First-principles data

diamond cubic Si, Au–H defect pair (Au_Si–H_i), total magnetic moment 1 μB for q = +1 and 2 μB for q = 0 | DD-r2SCAN (remark: the spin is unsure; such values missed their lab check) | emission width at 0 K (electron capture at charge +1): 0.10 eV | emission width at 0 K (hole capture at charge 0): 0.09 eV
baddeleyite-type HfO2, Nb–vacancy defect pair (NbHf–VO), O site type: 3 × Hf at mean 2.08 Å, spin polarization 1 μB at q = +2 and 0 μB at q = +1 | HSE (remark: a lower electronic state was found; the host also self-traps holes; such values missed their lab check) | emission width at 0 K (hole capture at charge +1): 0.47 eV
β-Si3N4, nitrogen–silicon divacancy (VN–VSi), N site type: 3 × Si at mean 1.73 Å, spin polarization 1 μB at q = -2 and 0 μB at q = -3 | r²SCAN (remark: one charge is never the lowest (negative U); such values missed their lab check) | emission width at 0 K (electron capture at charge -2): 0.56 eV | emission width at 0 K (hole capture at charge -3): 0.45 eV
4H-SiC (P63mc), F on C's site, on the quasi-cubic site of C, net spin 1 μB at charge +2 and 0 μB at charge +1 | r²SCAN (remark: one charge is never the lowest (negative U); such values missed their lab check) | emission width at 0 K (electron capture at charge +2): 0.30 eV
wurtzite GaN (P63mc), Cd on Ga's site, net spin 1 μB at charge 0 and 0 μB at charge -1 | r²SCAN (remark: such values missed their lab check) | emission width at 0 K (electron capture at charge 0): 0.30 eV
monoclinic ZrO2 (P2_1/c), Ru replacing Zr (RuZr), total magnetic moment 3 μB for q = +1 and 2 μB for q = 0 | HISS (remark: such values missed their lab check) | emission width at 0 K (electron capture at charge +1): 0.56 eV
alpha-quartz SiO2 (P3_221), B replacing Si (BSi), M_tot = 2 μ_B at q = +1, M_tot = 1 μ_B at q = 0, metastable state at q = 0 | DD-r2SCAN (remark: the same atoms are lower as another defect; such values missed their lab check) | emission width at 0 K (electron capture at charge +1): 0.64 eV
C (Fd-3m), Os on C's site, net spin 1 μB at charge +1 and 0 μB at charge 0 | DD-r2SCAN (remark: such values missed their lab check) | emission width at 0 K (electron capture at charge +1): 0.17 eV | emission width at 0 K (hole capture at charge 0): 0.15 eV